First-principles data

Zr6SiSb2 (P-62m, no. 189); r2SCAN; bulk modulus K: 122 GPa